Simulation summary

We ran r²SCAN on a (001)-oriented BaIn4 surface [I4/mmm] (outermost layer half a layer of Ba, subsurface In) and found that its E_vac − EF is 2.96 eV.
When a (10-11)-oriented 2H-CuInO2 surface (outermost layer half a layer of In, subsurface O) is calculated with r²SCAN, the E_vac − EF is 4.87 eV.
When a (103)-oriented BaGaIr2P surface [I4mm] (outermost layer Ir, subsurface Ga) is calculated with r²SCAN, the E_vac − EF is 3.80 eV.
When a (010)-oriented S3V2 surface [P-1] (outermost layer half a layer of VS2, subsurface half a layer of VS2 and V2S2) is calculated with r²SCAN, the E_vac − EF is 5.27 eV.
When the (10-10) surface of ErPdZn [P-62m] (ending in Er over Pd) is calculated with r²SCAN, the E_vac − EF is 3.32 eV.
We ran r²SCAN on a (100)-oriented AlCr3 surface [Pm-3n] (outermost layer half a layer of Cr, subsurface Cr2Al) and found that its E_vac − EF is 4.26 eV.
When a (10-11)-oriented C3Hf2Nb surface [P-3m1] (outermost layer C, subsurface Nb) is calculated with r²SCAN, the E_vac − EF is 4.75 eV.
When a (110)-oriented AgCu4Dy surface [F-43m] (outermost layer half a layer of Cu, subsurface DyCu2Ag) is calculated with r²SCAN, the E_vac − EF is 4.15 eV.
We ran r²SCAN on a (101)-oriented CrRh2Sn surface [I4/mmm] (outermost layer half a layer of Cr, subsurface Rh) and found that its E_vac − EF is 3.77 eV.
We ran r²SCAN on a (100)-oriented half-Heusler FeNbSb surface (outermost layer half a layer of Fe, subsurface NbSb) and found that its E_vac − EF is 3.62 eV.
We ran r²SCAN on a (0001)-oriented Ir2Ni3 surface [R-3m] (outermost layer Ni, subsurface Ni) and found that its E_vac − EF is 4.52 eV.
We ran r²SCAN on a (100)-oriented FeInIrTi surface [F-43m] (outermost layer TiIn, subsurface FeIr) and found that its E_vac − EF is 3.91 eV.
We ran r²SCAN on a (311)-oriented CdNi4Pr surface [F-43m] (outermost layer half a layer of Ni, subsurface Pr) and found that its E_vac − EF is 3.38 eV.
When the (001) surface of La3Mg2Au3Sn [Amm2] (ending in 2 Mg over Au) is calculated with r²SCAN, the E_vac − EF is 3.41 eV.
When a (0001)-oriented AgInSeTe surface [R3m] (outermost layer Se, subsurface In) is calculated with r2SCAN+rVV10, the E_vac − EF is 4.94 eV.
We ran r²SCAN on a (110)-oriented FePTa4 surface [P4/mcc] (outermost layer half a layer of Ta, subsurface Ta, FeP, Ta, 2 Ta and Ta) and found that its E_vac − EF is 3.82 eV.
We ran r²SCAN on a (401)-oriented MoSSb2 surface [C2/m] (outermost layer SbS, subsurface Mo) and found that its E_vac − EF is 4.53 eV.
We ran r²SCAN on a (10-11)-oriented AlPdTi surface [P63/mmc] (outermost layer Al, subsurface Ti) and found that its E_vac − EF is 3.98 eV.
When a (110)-oriented O12Sr3Ta4 surface [Im-3] (outermost layer O (out of 4 O), subsurface SrTa2O2, 4 O and Sr2Ta2O2) is calculated with r²SCAN, the E_vac − EF is 2.95 eV.
When a (001)-oriented Ag2AuMg2Sc2Zn surface [P-4m2] (outermost layer AgZn, subsurface ScMg) is calculated with r²SCAN, the E_vac − EF is 4.13 eV.
We ran r²SCAN on a (001)-oriented Au4In surface [C2/m] (outermost layer half a layer of In, subsurface Au) and found that its E_vac − EF is 4.60 eV.
When a (110)-oriented Au2Zr surface [I4/mmm] (outermost layer Au2Zr, subsurface Au2Zr) is calculated with r²SCAN, the E_vac − EF is 4.39 eV.
When the (010) surface of TiFe6Al6 [Immm] (ending in TiAl4 over Al) is calculated with r²SCAN, the E_vac − EF is 4.66 eV.
We ran r²SCAN on the (0001) surface of TiTaGeC [P63mc] (ending in Ge over Ta) and found that its E_vac − EF is 5.49 eV.
We ran r²SCAN on the (010) surface of La2Mg4RhIr [Amm2] (ending in La2Mg4RhIr over La2Mg4RhIr) and found that its E_vac − EF is 3.15 eV.
When a (001)-oriented In2OTi6 surface [C2/m] (outermost layer half a layer of O, subsurface Ti3In) is calculated with r²SCAN, the E_vac − EF is 4.35 eV.
When the (100) surface of Pd2B [Pnnm] (ending in half a plane of Pd over B, 2 Pd and B) is calculated with r²SCAN, the E_vac − EF is 3.88 eV.
We ran r²SCAN on the (101) surface of SrAgGa6 [P4/mmm] (ending in half a plane of Sr over Ga) and found that its E_vac − EF is 3.50 eV.
We ran r²SCAN on a (0001)-oriented AgAs2CuSr2 surface [P-6m2] (outermost layer half a layer of Sr, subsurface CuAs) (remark: The ionisation energy lies outside the usual range, so it may be wrong) and found that its E_vac − EF is 1.75 eV.
When a (001)-oriented B3CaW surface [P21/m] (outermost layer Ca, subsurface W) is calculated with r²SCAN, the E_vac − EF is 3.38 eV.
We ran r²SCAN on the (111) surface of WMo3 [Fm-3m] (ending in half a plane of Mo over Mo and W) and found that its E_vac − EF is 3.98 eV.
We ran r²SCAN on a (100)-oriented MnSi2 surface [P4/mmm] (outermost layer 2 Si, subsurface Mn) and found that its E_vac − EF is 3.86 eV.